{"compound": "hexagonal wurtzite Al₀.₇₅Sc₀.₂₅N with a cation-site Hf fraction of 8.33% and an anion-site C fraction of 8.33%", "system": "σ = 0, single SQS configuration, Al₃₂Sc₁₂Hf₄C₄N₄₄", "method": "LDA", "remark": "the same calculation in HSE06 missed its lab check", "calculated band gap (counting any defect levels) [eV]": 2.29}
{"compound": "ZrO₂ (Pca2₁) doped with Si at 6.25% of the cation sublattice", "system": "(001) film, εxx = εyy = -2%, single SQS cell (Zr₃₀Si₂O₆₄)", "method": "HSE06 on r2SCAN+rVV10 geometries", "remark": "not checked against measurements", "calculated band gap (counting any defect levels) [eV]": 5.32}
{"compound": "calcium and vanadium co-doped AlN, hexagonal BN-like polymorph with planarity enforced, 8.33% and 4.17% of cation sites respectively", "system": "σ = 0, single SQS configuration, Al₄₂Ca₄V₂N₄₈", "method": "HSE06 on r2SCAN+rVV10 geometries", "remark": "this method missed its lab check", "calculated band gap (counting any defect levels) [eV]": 1.64}
{"compound": "wurtzite-structure GaN with 8.33% of its cation sites occupied by Lu", "system": "(0001) epitaxial film, -2% biaxial strain, alloy modeled by one Ga₄₄Lu₄N₄₈ SQS, polarization reversal of 48 formula units along the lowest path found without constraints", "method": "HSE06 on r2SCAN+rVV10 geometries", "calculated band gap (at the transition state) [eV]": 3.27}